DFT results

The reaction GeH3* → GeH2* + H* (decomposition of an adsorbed fragment; the group's H moves to a surface Si atom that is three or more bonds from its site, and its Ge atom bonds to a surface Si atom that is two bonds from its site) at the two atoms of one dimer (Si-GeH3 and Si-H) on otherwise clean Si(001) surface in its 2×1 reconstruction under +1.5% in-plane strain (2.44 nm² cell) was studied in r2SCAN+rVV10, where its ZPE contribution to the reaction energy ΔE equals 0.02 eV.
Within r2SCAN+rVV10, the etch step (*O)3Si(CH3) + HF(g) + HF(g) → (*O)3SiF + CH4(g) + HF(g) (HF replacing CH3, with a second HF as the proton's relay) on a-SiO2 with Si-CH3 species at an areal density of 4.1 nm⁻² (at the Si that starts bonded to O at 1.62, O at 1.64, O at 1.67 and C at 1.85 Å, whose 1.85 Å bond breaks, 1.45 nm² cell) (remark: may include the release of crowding strain; one patch of a glass that a learned potential made; one site of one small amorphous model) is found to have a ZPE(separated products) − ZPE(separated reactants) of 0.04 eV.
Within r2SCAN+rVV10, the reaction H* + Br* → HBr(g) (recombinative desorption) at neighbouring atoms of two dimers in one row (Si-H and Ge-Br) on otherwise clean Si(001)-(2×1) surface (2.36 nm² cell) (remark: a state with two lone dangling bonds may have a lower, spin-polarized form) is found to have a change in the reaction energy on including ZPE, with the products fully separated of -0.09 eV.
Within r2SCAN+rVV10, the reaction SiCl2(g) → SiCl2* (addition to dangling bonds; one Si atom bonds to the bare site) at a bare Si atom on otherwise H-covered 4H-SiC(11-20) (a neighbouring C bears H, 1.07 nm² cell) is found to have a ZPE(product) − ZPE(separated reactants) of 0.05 eV.